PET-OMAD-S+D3(BJ) (machine-learned potential) predicts that Y2Al3In3N8 (R-3m) (remark: doubtful: the cell and its end members may not have kept one structure) has a mixing energy relative to YIn3N4 and YAl3N4 in the R-3m structure of 70.88 meV per atom.